DFT results

With HSE06, we obtain for the fluorine–fluorine complex (F_O–F_O) in monoclinic ZrO2 (P21/c, #14) (charge +1, spin 1/2, on the O site with 3 Zr at a mean 2.09 Å and the O site with 3 Zr at a mean 2.09 Å, about C1 symmetry, nucleus: Zr with 7 O at 2.05 to 2.25 Å, 3.34 Å from the atom with the most spin) (remark: hardly checked against measurements for such a metal; the orbital term is left out, and may be large; the isotropic part lacks core polarization) a ⁹¹Zr dipolar hyperfine term T (A∥ = a_iso + 2T) of 0.90 MHz.